CaAuCuSi2 (I-4m2) by SCAN → density of states N(E) averaged over approximately E_F ± 0.2 eV 0.275 states/eV per atom
In2AlBi3 (Cm) by DFT (PBEsol) → cell parameter a 6.480 Å, unit-cell parameter b 5.997 Å, cell length c 8.815 Å, theoretical density 8.774 g/cm^3, ⟨d_NN⟩ 2.974 Å, conventional unit-cell parameter β 102.5 degrees